HSE06 predicts that orthorhombic Cs$_{4}$AgI$_{3}$ (Cmmm) (at 4 GPa) has a volume of 44.5 Å³/atom.